Computed values

When C on the O site next to Cu at an interstitial site in α-quartz SiO2 [#154] (net spin 1 μB at charge 0 and 0 μB at charge -1, in a metastable form at charge 0) is calculated with HISS (remark: one vibration describes it poorly; such values missed their lab check), the HR factor, q = 0, starting at the q = -1 geometry is 45, the effective harmonic phonon energy of the q = 0 potential energy curve in the 0/-1 configuration coordinate diagram is 27 meV, the HR factor, q = -1, starting at the q = 0 geometry is 40, the effective harmonic phonon energy of the q = -1 potential energy curve in the 0/-1 configuration coordinate diagram is 26 meV, the photoluminescence linewidth at 0 K for recombination of a conduction-band electron with the defect in charge state 0 is 0.50 eV and the free-to-bound emission linewidth at 0 K (hole capture in charge state -1) is 0.50 eV.